First-principles data

r2SCAN+rVV10//rev-vdW-DF2 predicts that SiH3SiH2SiH2 adsorbed on Ni/Si-terminated NiSi(111) precovered with 1.3 iPr-amd per nm² (1.54 nm² cell, iPr-amd: N,N'-diisopropylacetamidinate) (remark: the same calculation in rev-vdW-DF2 missed its lab check on clean surfaces) has a formation energy (reference species: SiH4(g), H2(g)) of -1.17 eV. rev-vdW-DF2 predicts that CH2 adsorbed on Ir(111) precovered with 2.9 CH2CHCH2 per nm² (1.03 nm² cell) (remark: this method missed its lab check on clean surfaces) has a formation energy (reference species: CH4(g), H2(g)) of 0.69 eV. rev-vdW-DF2 predicts that CH2CCHC adsorbed on the Rh(100) surface (remark: this method missed its lab check) has a formation energy (reference species: CH4(g), H2(g)) of 3.67 eV. HISS predicts that oxygen interstitial close to the amorphous HfO2/amorphous InGa3Zn2O8 interface (0.2 Å into the amorphous InGa3Zn2O8 from interface 1, bonded to 1 Hf + 1 O + 1 Zn at charge 0, bonded to 1 Hf + 1 In + 1 Zn at charge -2, Fermi level at the VBM of amorphous InGa3Zn2O8, against O2 molecules) (remark: one site in one model; includes a wider rearrangement of the stack; the defect moves or rebonds away from this site; not converged with the cell's size; its depth differs with its charge; not checked against measurements) has a defect formation energy in charge state -2 of 5.95 eV.